Simulation summary

[PBEsol ΔSCF on r²SCAN+rVV10 geometries] clean (010) face of orthorhombic NiSi (Pnma, shortest axis b), surface Ni atom (bonded to 6 Si, and to Ru of the adsorbate; 1.3 Å below the adsorbate-free surface's top heavy atom) beside intact adsorbed Ru(EtCp)2, adsorbed at an areal density of 0.44/nm² (remark: its lab check passed, but had no case like this; the thin slab distorts; the surface is metastable, as it has a lower form; partly dissociated, with a bond stretched by over 18%): core-level Ni 2p3/2 binding-energy shift (relative to the substrate's own line) = -0.33 eV